r²SCAN run on GaSb in F-43m, recoiling Ga atom, bonded to 4 Sb, 144-atom cell at 0 K, kicked about 3° off [-1-1-1], 68° from pointing at a bonded neighbour, on a line that passes 2.3 Å from the Sb atom 4.5 Å ahead, one trajectory after a recoil of 6.31 eV (remark: not checked against measurements) finished: potential energy over the perfect crystal's (at the trajectory's highest frame) = 5.48 eV
rev-vdW-DF2 run on β-Si3N4(0001) with 6.0 NH2 and 6.0 NH per nm², band of the rock of NH2 bonded to Si (5 modes per cell) at the reacting site before the step Mo(CO)6 → Mo(CO)5* + CO, 1.5 nm² cell (remark: such values missed their lab check in r2SCAN+rVV10) finished: harmonic wavenumber (intensity-weighted mean) = 867 cm-1
r2SCAN with half a core hole run on amorphous oxide of In and Zn in the atomic ratio 1:5, mean spectrum of 8 random O atoms, no defects, quench #3, broadening = 1 eV, energy calibrated to expt. ZnO peak (remark: not checked against measurements; a learned potential made the glass) finished: peak cross-section of the O K-edge absorption (1st of 2 peaks) = 0.90 Mb, peak cross-section of the O K-edge absorption (2nd of 2 peaks) = 1.01 Mb
LDA run on lithium and tantalum co-doped GaN, rocksalt phase, at 12.5% and 12.5% of the cation sites, respectively, stress-free, Ga36Li6Ta6N48 SQS supercell, one configuration (remark: not checked against measurements) finished: lattice constant a = 4.223 Å
TASK on r2SCAN geometries run on InGaZnO4 in the R3m structure with 11.1% P occupancy of the Zn positions (dopant density 1.4×10²¹ cm⁻³), crystalline, separate Ga and Zn layers, periodic dopants (q = 0, site sym. m), undoped r2SCAN cell, w/o SOC (remark: the same calculation in HSE06 missed its lab check; the host is distorted throughout the cell; another form is close in energy, and other methods may prefer it) finished: optical effective mass of the electrons = 0.518 m_e, unscreened plasma energy = 1.90 eV
PBEsol (partly with r2SCAN force constants) + T-matrix and Boltzmann transport run on zinc-blende ZnSe in F-43m, B on Se's site, charge -1, 2 unpaired electrons, no free-carrier scattering, 1e20 defects/cm³ (remark: the same calculation in r2SCAN missed its lab check on dopants that give free carriers; the defect's scattering is probably a little low; leaves out scattering by the defect's spin or reorientation; from a small supercell, whose images affect the defect strongly) finished: reduction of the lattice thermal conductivity at 300 K = 25 %, added thermal resistivity at 300 K = 18 m K/kW
rev-vdW-DF2 run on step in which adsorbed CH3NC(CH3)O and adsorbed O react to give adsorbed CH3C(O)NCH2 and adsorbed OH on Cu(111) (remark: not checked against measurements) finished: reaction energy (each species adsorbed separately) = 0.18 eV
TASK on r2SCAN geometries run on In2O3 (Ia-3) with Ta on 1.56% of the In sites (4.8×10²⁰ cm⁻³), periodic array of neutral dopants, site beside 6 O, at the undoped r2SCAN lattice, site symmetry 2, no spin-orbit coupling (remark: the same calculation in HSE06 missed its lab check; another form is close in energy, and other methods may prefer it) finished: computed change in the band gap on doping (between the host-like band edges) = -0.011 eV
r2SCAN+rVV10 run on non-polar orthorhombic (Pbcn) ZrO2 with Se on 6.25% of the anion sites, Zr32O60Se4 cell at its equilibrium lattice parameters finished: volume per cation site = 37.96 Å³
optB88-vdW//rev-vdW-DF2 run on the reaction SiHCl3* → SiHCl2* + Cl* on Si-terminated TaSi2(10-12) precovered with 6.5 I per nm², 1.53 nm² cell (remark: the same calculation in rev-vdW-DF2 missed its lab check on clean surfaces' barriers; the surface itself rearranges; the layer rearranges into a higher form than its reference, and a lower one may exist; the search may have missed a lower arrangement of the layer) finished: energy of the transition state relative to the gas-phase reactant = 2.49 eV
r2SCAN with a full core hole run on amorphous oxide of In and Ga in the atomic ratio 1:2, O atom (neighbours Ga at 1.88 Å (which has 5 O), Ga at 1.90 Å (4 O), Ga at 1.92 Å (4 O)), no defects, quench #4, broadening = 1 eV, energy calibrated to expt. ZnO peak (remark: not checked against measurements; a learned potential made the glass) finished: peak cross-section of the O K-edge absorption (1st of 4 peaks) = 1.30 Mb, peak cross-section of the O K-edge absorption (2nd of 4 peaks) = 0.90 Mb, peak cross-section of the O K-edge absorption (3rd of 4 peaks) = 0.72 Mb, peak cross-section of the O K-edge absorption (4th of 4 peaks) = 0.38 Mb
ωB97M-V/C-PCM//B3LYP-D4 with no outer waters run on the aqueous equilibrium [Pt(OH)4(H2O)2] + C2H5NO2 ⇌ [Pt(C2H4NO2)(OH)3(H2O)] + 2 H2O, ligand, in any protonation state: glycinate (remark: not checked against measurements, and ωB97M-V/SMD's mean absolute error on binding constants is 9.3 log units) finished: log10 of the equilibrium constant at 25 °C = 19.8
LC-ωPBE-D3(BJ)/SMD//B3LYP-D4 with no outer waters run on aqueous conversion of [MoOCl2(OH)3]²⁻ (distorted octahedral, doublet) to [MoO2Cl2(OH)]²⁻ (trigonal bipyramidal, doublet), water gained or lost referenced to the liquid (remark: not checked against measurements) finished: standard Gibbs energy change at 25 °C = -9.5 kJ/mol
PBEsol ΔSCF on r2SCAN+rVV10 geometries run on W(110), with half a layer of O in threefold hollows (2×1), surface W atom (bonded to 2 O and 10 W, and to Cl of the adsorbate; 1.1 Å below the adsorbate-free surface's top heavy atom) beside the adsorbed product of the step MoO2Cl2 → MoO2Cl* + Cl*, coverage 0.88 per nm² (remark: its lab check passed, but had no case like this; the product may have lower forms) finished: core-level W 4f7/2 binding energy (from the Fermi level, calibrated to one measured line) = 31.82 eV, core-level W 4f7/2 binding-energy shift (relative to the substrate's own line) = 0.43 eV
RPBE//rev-vdW-DF2 run on the reaction NiCp(NO)(g) + 5 O2(g) → Ni(s) + 5 CO2(g) + 3/2 H2(g) + 1/2 N2(g) + H2O(g) (remark: this method missed its lab check, putting depositions too far uphill) finished: electronic reaction energy = -22.30 eV, reaction free energy with each gas at 1 bar (200 °C) = -23.50 eV, reaction free energy with each gas at 1 bar (300 °C) = -23.72 eV, reaction free energy with each gas at 1 bar (400 °C) = -23.95 eV
rev-vdW-DF2 run on the reaction H2* → 2 H* on Rh(211) precovered with 2.8 CH2CHCH2 per nm², 1.07 nm² cell (remark: this method missed its lab check on clean surfaces' barriers; an adsorbed state may be short-lived; it may split as it lands; the barrier may be too high, as the path starts above the reactants' lowest state) finished: activation barrier from the adsorbed reactant = 0.29 eV